compound & system & method & remark & arithmetic mean of the O-Mo ICOHP over added O atoms bonded to 3 Mo [eV] & mean O-Mo bond order (ICOBI) for added O bonded to 3 Mo \\
\hline
monolayer MoS2, after replacing 2.9 S per nm² by 2 O each & 1.40 nm² cell & r2SCAN+rVV10 & a rebuilt layer, which a real surface needn't reach; from a provisional projection; this coverage is unstable against its neighbours, or a lower structure was missed & -3.74 & 0.56 \\